Calculated properties

With DFT-LDA, we obtain for rock-salt NZr a density of electronic states g(E) within roughly 0.2 eV on either side of the Fermi level of 0.340 states/eV per atom and an average vF of 10.04 10⁵ m/s.

Calculations on tetragonal Ag3Ni3Sn2 (No. 99) (+4.5% shear strain between [110] and [001]) with r2SCAN meta-GGA yield a density of electronic states g(E) within roughly 0.2 eV on either side of the Fermi level of 0.542 states/eV per atom.

With GGA-PBEsol, we obtain for a 2D sheet of PdPtS4 (-3% biaxial strain in its plane) a computed smallest direct gap of 1.238 eV.

Calculations on L12 Fe3Ga with PET-OMat-S (machine-learned potential) (remark: without LO-TO splitting) yield a highest optical phonon frequency at Γ of 276 cm-1.

Calculations on Zr5SSe9 (P3m1) with PBE+D3(BJ) yield a formation energy from the elements of -1.37 eV/atom.

Calculations on monoclinic Hf2S5SeTa (No. 8) (-1.5% biaxial strain in the (001) plane) with PBE+D3(BJ) yield a density of electronic states g(E) within roughly 0.2 eV on either side of the Fermi level of 0.285 states/eV per atom, an elastic strain energy of 3.578 meV atom⁻¹ and an average in-plane stress (σxx + σyy)/2 (tensile > 0) of -1.819 GPa.

With GGA-PBEsol, we obtain for rhombohedral GaInO6Sc2 (No. 146) (-0.75% biaxial strain in the (0001) plane) an elastic strain energy of 1.632 meV atom⁻¹ and an average in-plane stress (σxx + σyy)/2 (tensile > 0) of -2.837 GPa.

With GGA-PBEsol, we obtain for orthorhombic Al2AsGaSb2 (No. 44) a formation energy from the elements of -0.18 eV/atom.

Calculations on rhombohedral AgCo (No. 166) (at 12 GPa) with EAM (force field) yield a volume per atom of 13.3 Å^3/atom.

Calculations on orthorhombic Ge2O6SiZr (No. 38) with GGA-PBE yield an orientationally averaged effective hole mass (harmonic average) of 0.968 m_0.

With GGA-PBE, we obtain for monoclinic CuILi2S3Te (No. 8) (+1% biaxial strain in the (010) plane) a volume per atom of 24.6 Å^3/atom.

With GGA-PBEsol, we obtain for Hf2TaTiO8 (Pm) a net spin moment of 0.08 μB per atom.

Calculations on PbSO4 (Pmn21) with GGA-PBE yield a conduction-band effective mass of 0.79 m_0.

With PW91, we obtain for orthorhombic La4N2Te3 (No. 58) a conduction-band effective mass of 0.65 m_0.

Calculations on orthorhombic Cl2Mg (No. 58) with DFT-LDA yield a computed smallest direct gap of 4.958 eV. Experiment gives Cl2Mg (R-3m) a band gap of 9.2 eV.

With GGA-PBEsol, we obtain for CuAl3 (Pm-3m) a B0 of 111 GPa.

With DFT-LDA, we obtain for trigonal ReS2Se2W (No. 156) a density of electronic states g(E) within roughly 0.2 eV on either side of the Fermi level of 0.485 states/eV per atom.

With DFT-LDA, we obtain for α-GaN a formation energy from the elements of -0.99 eV/atom. Measurements on GaN (P63mc) find a formation enthalpy of -37.7 kcal/mol (standard heat of formation extracted from N2 equilibrium pressure curve, equilibrium N2 pressure).

With GGA-PBE, we obtain for B2 CdSc (at 1 GPa) a volume per atom of 22.0 Å^3/atom.

Calculations on tetragonal Fe2LaO6Y (No. 123) with PET-OMat-S (machine-learned potential) (remark: without LO-TO splitting) yield a highest optical phonon frequency at Γ of 716 cm-1.

With GGA-PBE, we obtain for Li2MnV3O8 (R3m) (on the lattice of Li2MnNb3O8) a net spin moment of 0.57 μB per atom.

With GGA-PBE, we obtain for cubic Co2In3Si (No. 227) a maximum spin magnetic moment on a single atom of 0.000 μ_B.

Calculations on trigonal MoN2W (No. 156) with PET-OMat-S (machine-learned potential) yield a formation energy from the elements of -0.22 eV/atom.

Calculations on hexagonal Cu3Pt2 (No. 194) with GGA-PBE yield a formation energy from the elements of 0.30 eV/atom.